First-principles data

| crystal | space group | case | method | remark | result |
|---|---|---|---|---|---|
| RuPd7 | Fm-3m | neutral point defect O_i, 32-atom host supercell, Ru-rich regime | DFT (PBEsol) | doubtful | defect formation enthalpy ΔH_f 0.56 eV |
| TaIrZn2 | F-43m | point defect Cu_Zn (next to 4 Ir and 4 Zn), site fraction 1/16 | hybrid DFT (HSE06) | doubtful: it includes the strain energy of another functional's geometry | ΔE_sub 0.73 eV |